DFT results

polar orthorhombic (Pca21) Hf$_{0.5}$Zr$_{0.5}$O$_2$, (101) growth plane, +2% biaxial strain, disorder represented by a single quasi-random Hf$_{16}$Zr$_{16}$O$_{64}$ supercell by DFT-r2SCAN (remark: not checked against measurements) → mean static k value at fixed strain 26.4, static dielectric constant normal to the film at fixed strain 23.8, tr(ε$_∞$)/3 4.87, static dielectric constant along the long a axis at fixed strain 21.2, strain-clamped static dielectric constant ε$_{bb}$ 30.1, low-frequency dielectric constant along [001], the polar axis, at constant strain 28.0
reactant complex of the gas-phase ligand exchange Co(tmeda)Cl2 + AlH3 → CoH(tmeda)Cl + AlH2Cl, quartet; tmeda: tetramethylethylenediamine by PBE0-D3(BJ)//ωB97X-D3(BJ) (remark: not checked against measurements) → enthalpy relative to the separated reactants at 298 K -102.7 kJ/mol
gas-phase reaction Be(OMe)2 → BeH(OMe) + HCHO by transition-state theory on CCSD(T)//PBE0-D3(BJ) (remark: not checked against measurements) → log10(k∞/s⁻¹) at 200 °C -13.0, log10(k∞/s⁻¹) at 300 °C -8.5, log10(k∞/s⁻¹) at 400 °C -5.3
Al substituting for Cu at the asymmetric 37° grain boundary (-4 -3 5)/(-1 0 1) in θ-CuAl2, lowest-energy configuration found, 3.47 antisites/nm² by LAK + Landauer transport (remark: the same calculation in r2SCAN missed its lab check on pure metals' clean boundaries) → resistance-area product 0.597 fΩ m², average reflection probability R for electrons incident from the ($\bar{4}$ $\bar{3}$ 5) grain 36.3 %, average reflection probability R for electrons incident from the ($\bar{1}$ 0 1) grain 36.6 %, areal Landauer conductance 0.6106 ×10¹⁵ S/m²